Computed values

HSE run on monoclinic Pd8Sn3 (space group C2/m), under uniaxial strain of +1.5% in the [100] direction finished: volume per atom = 16 Å^3/atom